Computed values

formula & space group & case & functional & remark & ΔE$_{sub}$ [eV] \\
\hline
MoNbS$_4$ & P$\bar{6}$m2 & In-on-Nb substitution (In$_\text{Nb}$), 1 out of 4 & SevenNet-0 (machine-learned potential) & doubtful: it includes the strain energy of another functional's geometry & 3.42 \\
alpha-CsCl & Pm-3m & Se substituting for Cl, 1 in 16 & AM05 & doubtful: it includes the strain energy of another functional's geometry & 3.22 \\
CdSrF$_4$ & R$\bar{3}$m & Sc-on-Sr substitution (Sc$_\text{Sr}$), 1 out of 4 & DFT-PBE & doubtful: it includes the strain energy of another functional's geometry & 0.65 \\
ordered Sn$_{0.25}$Si$_{0.25}$Ge$_{0.5}$ & P$\bar{4}$m2 & In-on-Sn substitution (In$_\text{Sn}$), 1 out of 8 & WC & doubtful: it includes the strain energy of another functional's geometry & 0.29 \\
SnSi4C5 & I-4m2 & As substituting for C (site 3 of 3), 1 in 25 & PET-OMat-S+D3(BJ) (machine-learned potential) & - & 1.99 \\
ordered Ba$_{0.5}$Sr$_{0.5}$F$_2$ & R$\bar{3}$m & Ca-on-Sr substitution (Ca$_\text{Sr}$), 1 out of 4 & PET-OMat-S (machine-learned potential) & - & 0.32 \\
Pd$_2$Si & I4/mmm & Au-on-Pd substitution (Au$_\text{Pd}$), biaxial ε$_∥$ = +1.5% on (001), doping level 1/16 & MS2 & doubtful: it includes the strain energy of another functional's geometry & 1.09 \\
TiSi$_2$O$_6$ & C222 & Bi-on-Ti substitution (Bi$_\text{Ti}$), 1 out of 4 & MACE-MPA-0 (machine-learned potential) & - & 7.35 \\
NbTa$_2$Hf$_2$C$_5$ & C2/m & B-on-C substitution (B$_\text{C}$) (next to 1 Hf, 2 Nb and 3 Ta), 1 out of 15 & PET-OMat-S (machine-learned potential) & - & 0.11 \\
NbW2CrP2 & P4mm & Hf substituting for Nb, 1 in 4 & DFT (r2SCAN) & doubtful: it includes the strain energy of another functional's geometry & -0.04 \\
WS$_2$ & - & vanadium-on-W substitution in a sheet, 1 out of 12 & DFT (r2SCAN) & doubtful: it includes the strain energy of another functional's geometry & -0.01 \\
ordered Si$_{0.5}$Ge$_{0.5}$ & Cm & Bi-on-Ge substitution (Bi$_\text{Ge}$) (site 2 of 7), 1 out of 21 & DFT (LDA) & doubtful: it includes the strain energy of another functional's geometry & 1.59 \\